First-principles data

When a sheet of GeSb₂SeTe₃ is calculated with GGA-PBE (remark: doubtful), the E_vac − E_CBM is 4.02 eV.
We ran GGA-PBEsol on Liᵢ[0] in orthorhombic N₃PTi (Amm2, No. 38) (30-atom simulation cell) and found that its maximum atomic displacement in the host lattice is 0.176 Å.